First-principles data

antifluorite disodium oxide was studied in evGW0 from PBE, where its lowest direct quasiparticle bandgap at the evGW₀ level equals 4.43 eV.

Within evGW0 from PBE, lithium superoxide (LiO2) (C2/m) is found to have a lowest direct quasiparticle bandgap at the evGW₀ level of 2.56 eV.

PdLiKAs2 (Cmcm) was studied in evGW0 from r2SCAN, where its lowest direct quasiparticle bandgap at the evGW₀ level equals 1.14 eV.

CdLiNaO2 (P3m1) was studied in evGW0 from r2SCAN, where its lowest direct quasiparticle bandgap at the evGW₀ level equals 3.12 eV.